At the DFT (r2SCAN) level, Zr3AlN (Cmcm) shows a Drude plasma frequency calculated with r2SCAN of 3.73 eV, a line resistivity at 8 nm linewidth and 300 K (square cross-section, r2SCAN) of 21.6 μΩ·cm, a r2SCAN electron-phonon resistivity at 77 K in the Ziman approximation of 3.80 μΩ·cm, a Drude momentum relaxation time at room temperature calculated with r²SCAN of 11.1 fs, a temperature coefficient of the phonon-limited resistivity at room temperature in r2SCAN of 0.389 % per K and a resistivity anisotropy ρ_max/ρ_min (r2SCAN) of 7.54.
At the the bands' velocities (r²SCAN, with PBEsol's spin-orbit correction) level, CTaV2 (C2/m) (spin-orbit: if heavy) shows a Drude plasma frequency calculated with r2SCAN of 4.24 eV.
According to the bands' velocities (r²SCAN, with PBEsol's spin-orbit correction), Au4CaPd2 (I4/mmm) has a Drude plasma frequency calculated with r2SCAN of 4.08 eV.
At the DFT (r2SCAN) level, BaMg2Sn2 (P4/nmm) shows a Drude plasma frequency calculated with r2SCAN of 3.07 eV, a line resistivity at 8 nm linewidth and 300 K (square cross-section, r2SCAN) of 71.7 μΩ·cm, a r2SCAN electron-phonon resistivity at 77 K in the Ziman approximation of 12.13 μΩ·cm, a Drude momentum relaxation time at room temperature calculated with r²SCAN of 9.6 fs, a temperature coefficient of the phonon-limited resistivity at room temperature in r2SCAN of 0.341 % per K and a resistivity anisotropy ρ_max/ρ_min of 16.20.
At the DFT (r2SCAN) level, Te4Y5Zn (I4/m) shows a Drude plasma frequency calculated with r2SCAN of 2.39 eV, a line resistivity at 8 nm linewidth and 300 K (square cross-section, r2SCAN) of 77.6 μΩ·cm, a r2SCAN electron-phonon resistivity at 77 K in the Ziman approximation of 10.03 μΩ·cm, a Drude momentum relaxation time at room temperature calculated with r²SCAN of 15.9 fs, a temperature coefficient of the phonon-limited resistivity at room temperature in r2SCAN of 0.350 % per K and a resistivity anisotropy ρ_max/ρ_min (r2SCAN) of 1.23.
According to DFT (r2SCAN), Ti2HgN (P63/mmc) has a Drude plasma frequency calculated with r2SCAN of 4.12 eV, a line resistivity at 8 nm linewidth and 300 K (square cross-section, r2SCAN) of 29.5 μΩ·cm, a r2SCAN electron-phonon resistivity at 77 K in the Ziman approximation of 2.00 μΩ·cm, a Drude momentum relaxation time at room temperature calculated with r²SCAN of 15.3 fs, a temperature coefficient of the phonon-limited resistivity at room temperature in r2SCAN of 0.414 % per K and a resistivity anisotropy ρ_max/ρ_min (r2SCAN) of 1.59.
According to the bands' velocities (r²SCAN, with PBEsol's spin-orbit correction), PtTl2 (I4/mcm) has a Drude plasma frequency calculated with r2SCAN of 4.49 eV.
At the DFT (r2SCAN) level, Ge4Lu5 (Cmce) shows a Drude plasma frequency calculated with r2SCAN of 2.68 eV, a line resistivity at 8 nm linewidth and 300 K (square cross-section, r2SCAN) of 65.5 μΩ·cm, a r2SCAN electron-phonon resistivity at 77 K in the Ziman approximation of 11.95 μΩ·cm, a Drude momentum relaxation time at room temperature calculated with r²SCAN of 10.5 fs, a temperature coefficient of the phonon-limited resistivity at room temperature in r2SCAN of 0.351 % per K and a resistivity anisotropy ρ_max/ρ_min of 4.60.
At the DFT (r2SCAN) level, GaS4Y5 (I4/m) shows a Drude plasma frequency calculated with r2SCAN of 3.84 eV, a line resistivity at 8 nm linewidth and 300 K (square cross-section, r2SCAN) of 38.6 μΩ·cm, a r2SCAN electron-phonon resistivity at 77 K in the Ziman approximation of 3.54 μΩ·cm, a Drude momentum relaxation time at room temperature calculated with r²SCAN of 12.6 fs, a temperature coefficient of the phonon-limited resistivity at room temperature of 0.372 % per K and a resistivity anisotropy ρ_max/ρ_min (r2SCAN) of 1.27.
According to the bands' velocities (r²SCAN, with PBEsol's spin-orbit correction), Hf6O (R-3) has a Drude plasma frequency calculated with r2SCAN of 2.02 eV.
At the DFT (r2SCAN) level, Hf5NbC6 (C2/m) shows a Drude plasma frequency calculated with r2SCAN of 4.60 eV, a line resistivity at 8 nm linewidth and 300 K (square cross-section, r2SCAN) of 39.5 μΩ·cm, a r2SCAN electron-phonon resistivity at 77 K in the Ziman approximation of 1.47 μΩ·cm, a Drude relaxation time at room temperature of 14.1 fs, a temperature coefficient of the phonon-limited resistivity at room temperature in r2SCAN of 0.482 % per K and a resistivity anisotropy ρ_max/ρ_min (r2SCAN) of 1.09.
According to the bands' velocities (r²SCAN, with PBEsol's spin-orbit correction), Hf2GaN (P63/mmc) has a Drude plasma frequency calculated with r2SCAN of 4.14 eV.
At the the bands' velocities (r²SCAN, with PBEsol's spin-orbit correction) level, HfLaRh (I4/mmm) (spin-orbit: if heavy) shows a Drude plasma frequency calculated with r2SCAN of 3.47 eV.
According to the bands' velocities (r²SCAN, with PBEsol's spin-orbit correction), HfZrC2 (R-3m) (spin-orbit: if heavy) has a Drude plasma frequency calculated with r2SCAN of 3.29 eV.
According to the bands' velocities (r²SCAN, with PBEsol's spin-orbit correction), Pd3Te2 (Cmcm) has a Drude plasma frequency calculated with r2SCAN of 4.49 eV.
According to DFT (r2SCAN), AuGeNa (Imm2) has a Drude plasma frequency calculated with r2SCAN of 4.69 eV, a line resistivity at 8 nm linewidth and 300 K (square cross-section, r2SCAN) of 26.8 μΩ·cm, a r2SCAN electron-phonon resistivity at 77 K in the Ziman approximation of 3.73 μΩ·cm, a Drude momentum relaxation time at room temperature calculated with r²SCAN of 11.8 fs, a temperature coefficient of the phonon-limited resistivity at room temperature in r2SCAN of 0.349 % per K and a resistivity anisotropy ρ_max/ρ_min (r2SCAN) of 3.38.